Compound	Symmetry	Method	Remark	Result
BaGa2SiSe6	P1	r2SCAN	signs depend on the cell's orientation	NLO coefficient d11 24.3 pm/V; NLO coefficient d23 -17.3 pm/V; NLO coefficient d33 15.9 pm/V; NLO coefficient d22 14.7 pm/V; NLO coefficient d16 14.5 pm/V; NLO coefficient d12 -12.7 pm/V
KNdSiS4	P21	r2SCAN	signs depend on the cell's orientation	NLO coefficient d22 2.77 pm/V; NLO coefficient d16 -1.79 pm/V; NLO coefficient d23 -1.51 pm/V; NLO coefficient d14 0.51 pm/V
AgBiW2O8	I-4	r2SCAN	signs depend on the cell's orientation	NLO coefficient d31 -4.31 pm/V; NLO coefficient d14 2.15 pm/V
BaGeB2Se6	P1	r2SCAN	signs depend on the cell's orientation	NLO coefficient d33 -7.60 pm/V; NLO coefficient d31 -7.27 pm/V; NLO coefficient d14 6.09 pm/V; NLO coefficient d32 2.02 pm/V
Sr6Nb2O11	P1	r2SCAN	signs depend on the cell's orientation	NLO coefficient d31 0.18 pm/V; NLO coefficient d13 -0.17 pm/V; NLO coefficient d14 0.02 pm/V; NLO coefficient d33 0.00 pm/V
K3VO(CO3)(O2)2	Cm	r2SCAN	signs depend on the cell's orientation	NLO coefficient d11 2.56 pm/V; NLO coefficient d13 1.96 pm/V; NLO coefficient d31 1.64 pm/V; NLO coefficient d12 -1.07 pm/V; NLO coefficient d32 0.80 pm/V; NLO coefficient d33 -0.14 pm/V
AgZn3InS5	P1	r2SCAN	signs depend on the cell's orientation	NLO coefficient d23 0.35 pm/V; NLO coefficient d22 0.33 pm/V; NLO coefficient d14 0.10 pm/V; NLO coefficient d16 0.08 pm/V
CdBeTe2	I-42d	r2SCAN	signs depend on the cell's orientation	NLO coefficient d14 32.3 pm/V
Ca2AlRhO5	Cmc21	r2SCAN	signs depend on the cell's orientation	NLO coefficient d32 3.52 pm/V; NLO coefficient d31 -2.30 pm/V; NLO coefficient d33 0.29 pm/V
GaPSe2S2	P1	r2SCAN	signs depend on the cell's orientation	NLO coefficient d23 -3.47 pm/V; NLO coefficient d22 2.82 pm/V; NLO coefficient d33 -2.66 pm/V; NLO coefficient d12 0.36 pm/V
WMo2Se6	P3m1	r2SCAN	signs depend on the cell's orientation	NLO coefficient d22 -6.03 pm/V; NLO coefficient d33 -0.94 pm/V; NLO coefficient d31 0.77 pm/V
CaCu2GeS4	I-42m	r2SCAN	signs depend on the cell's orientation	NLO coefficient d14 -18.6 pm/V